Calculated properties

Zr2Zn2Al (space group I4/mmm) was studied in r²SCAN, where its mean atomic volume equals 17.7 Å³ per atom.